DFT results

| formula | system | functional | remark | result |
|---|---|---|---|---|
| amorphous HfO2 with 6.7 OH per nm² | reaction HfCl4 → HfCl3* + Cl* at a full inhibitor layer of 1-hexyne (bound by BuCCH + OH* → C6H9* + H2O; 5.0 per nm²), less one molecule per cell,, 1.19 nm² cell | ωB97M-V//r2SCAN+rVV10 | not checked against measurements; one patch of a glass that a learned potential made; the top may be a constrained point on the way into the layer | ΔE‡ relative to the separated reactants -0.33 eV; transition-state energy difference between the inhibited and uninhibited surfaces (inhibited − uninhibited, each at its best site) 2.22 eV |
| bare Cu(111) | reaction Ru(tmm)(CO)3 → Ru(tmm)(CO)2* + CO* (Ru(tmm)(CO)3 = tricarbonyl(trimethylenemethane)ruthenium) at a full inhibitor layer of thiophene (bound by thiophene → C4H3S* + ½ H2; 4.7 per nm²), less one molecule per cell,, 1.48 nm² cell | r2SCAN+rVV10 | not checked against measurements; from a constrained structure, not a true saddle; the inhibitors move aside, over an unknown barrier | ΔE‡ relative to the separated reactants 1.48 eV; activation barrier relative to the adsorbed state 2.03 eV; transition-state energy difference between the inhibited and uninhibited surfaces (inhibited − uninhibited, each at its best site) 2.10 eV |
| bare W(110) | reaction MoO2(acac)2 → C10H13MoO6* + H* (by C-H scission; MoO2(acac)2 = bis(acetylacetonato)dioxomolybdenum) at a full inhibitor layer of acetylacetone (enol) (bound by Hacac → C5H7O2* + ½ H2; 2.7 per nm²), less one molecule per cell,, 1.48 nm² cell | rev-vdW-DF2//r2SCAN+rVV10 | not checked against measurements | ΔE‡ relative to the separated reactants -3.61 eV; activation barrier relative to the adsorbed state 0.50 eV; transition-state energy difference between the inhibited and uninhibited surfaces (inhibited − uninhibited, each at its best site) 1.81 eV; ΔE$_{rxn}$ (separated reactants → adsorbed products) -4.15 eV |
| bare Ru(0001) surface | reaction Al(iBu)3 → Al(iBu)2* + iBu* (Al(iBu)3 = triisobutylaluminium) at a full inhibitor layer of butanethiol (bound by BuSH → C4H9S* + ½ H2; 5.7 per nm²), 1.57 nm² cell | optB88-vdW//r2SCAN+rVV10 | not checked against measurements; a surface atom is drawn up, over an unknown barrier; the top may be a constrained point on the way into the layer | ΔE‡ relative to the separated reactants 6.38 eV |
| pristine (100) surface of TiN | reaction MoO2Cl2 → MoO2Cl* + Cl* at a full inhibitor layer of 2,2,6,6-tetramethyl-3,5-heptanedione (enol) (bound by Hthd → C11H19O2* + ½ H2; 1.7 per nm²), 1.78 nm² cell | rev-vdW-DF2//r2SCAN+rVV10 | not checked against measurements; its electronic state is in doubt; the top may be a constrained point on the way into the layer | ΔE‡ relative to the separated reactants -0.79 eV; transition-state energy difference between the inhibited and uninhibited surfaces (inhibited − uninhibited, each at its best site) 2.46 eV |
| a-SiO$_{2}$ with a surface OH coverage of 4.1 per nm² | reaction O-[C6H15Si]* + HfCl4 → O-HfCl3* + [C6H15Si]Cl at a full inhibitor layer of (tert-butyl)(dimethylamino)dimethylsilane (bound by SiMe2(tBu)(NMe2) + H* → SiC6H15* + C2H7N; 2.1 per nm²), 1.45 nm² cell | ωB97M-V//r2SCAN+rVV10 | not checked against measurements; one patch of a glass that a learned potential made; the slab has a lower form | ΔE‡ relative to the separated reactants 1.30 eV; activation barrier relative to the adsorbed state 2.25 eV; ΔE$_{rxn}$ (separated reactants → adsorbed products) -0.43 eV; reaction energy from the separated reactants to the separated products -0.09 eV |